{"compound": "benzene adsorbed on Ru(0001), with a full layer of H in fcc hollows", "system": "coverage 0.99 per nm², intact", "method": "r2SCAN+rVV10", "substrate deformation energy E_def,sub [eV]": 0.00, "ΔE_def of the adsorbate [eV]": 0.00, "interaction energy between the distorted adsorbate and distorted surface [eV]": -0.57, "non-local van der Waals contribution to the adsorption energy [eV]": -0.42}
{"compound": "H2S on the siloxane-terminated α-quartz SiO2(0001) surface", "system": "0.70 intact molecules per nm²", "method": "r2SCAN+rVV10", "substrate deformation energy E_def,sub [eV]": 0.00, "ΔE_def of the adsorbate [eV]": 0.00, "interaction energy between the distorted adsorbate and distorted surface [eV]": -0.18, "non-local van der Waals contribution to the adsorption energy [eV]": -0.10, "change in zero-point energy upon adsorption [eV]": 0.04, "highest harmonic wavenumber of the adsorbate [cm-1]": 2716}
{"compound": "HfCp2Me2 adsorbed on Si(100)-(2×1), with one Cl on each dimer atom", "system": "0.85 intact molecules per nm²", "method": "r2SCAN+rVV10", "remark": "at best metastable, as a reacted form is lower in r2SCAN+rVV10", "substrate deformation energy E_def,sub [eV]": 0.00, "ΔE_def of the adsorbate [eV]": 0.02, "interaction energy between the distorted adsorbate and distorted surface [eV]": -0.52, "non-local van der Waals contribution to the adsorption energy [eV]": -0.40}
{"compound": "hexafluorobutadiene adsorbed on bare β-Ga2O3(010)", "system": "0.73 intact molecules per nm²", "method": "r2SCAN+rVV10", "remark": "the surface is metastable, as it has a lower form; at best metastable, as a reacted form is lower in r2SCAN+rVV10; a bond of the surface opens", "substrate deformation energy E_def,sub [eV]": 4.49, "ΔE_def of the adsorbate [eV]": 7.01, "interaction energy between the distorted adsorbate and distorted surface [eV]": -14.50, "non-local van der Waals contribution to the adsorption energy [eV]": -0.61}
{"compound": "SiH4 adsorbed on bare IrO2(110)", "system": "coverage 0.83 per nm², intact", "method": "r2SCAN+rVV10", "remark": "the thin slab distorts; at best metastable, as a reacted form is lower in r2SCAN+rVV10", "substrate deformation energy E_def,sub [eV]": 0.34, "ΔE_def of the adsorbate [eV]": 0.91, "interaction energy between the distorted adsorbate and distorted surface [eV]": -2.89, "non-local van der Waals contribution to the adsorption energy [eV]": -0.27, "change in zero-point energy upon adsorption [eV]": 0.10, "highest harmonic wavenumber of the adsorbate [cm-1]": 2289}
{"compound": "ZrCl4 adsorbed on bare In0.5Ga0.5As(110)", "system": "coverage 0.69 per nm², intact", "method": "r2SCAN+rVV10", "remark": "the alloy is an ordered stand-in", "substrate deformation energy E_def,sub [eV]": 0.50, "ΔE_def of the adsorbate [eV]": 1.83, "interaction energy between the distorted adsorbate and distorted surface [eV]": -3.65, "non-local van der Waals contribution to the adsorption energy [eV]": -0.46, "change in zero-point energy upon adsorption [eV]": 0.01, "highest harmonic wavenumber of the adsorbate [cm-1]": 396}
{"compound": "HfCl4 at the H-terminated 4H-SiC(000-1) surface, one H atom per topmost C", "system": "1.02 intact molecules per nm²", "method": "r2SCAN+rVV10", "substrate deformation energy E_def,sub [eV]": 0.00, "ΔE_def of the adsorbate [eV]": 0.00, "interaction energy between the distorted adsorbate and distorted surface [eV]": -0.38, "non-local van der Waals contribution to the adsorption energy [eV]": -0.31, "change in zero-point energy upon adsorption [eV]": 0.01, "highest harmonic wavenumber of the adsorbate [cm-1]": 399}
{"compound": "W(CO)6 on fluorinated α-Al2O3(0001), bridging F density 15.3 × 10¹⁴ cm⁻²", "system": "0.73 intact molecules per nm²", "method": "r2SCAN+rVV10", "substrate deformation energy E_def,sub [eV]": 0.00, "ΔE_def of the adsorbate [eV]": 0.00, "interaction energy between the distorted adsorbate and distorted surface [eV]": -0.40, "non-local van der Waals contribution to the adsorption energy [eV]": -0.30}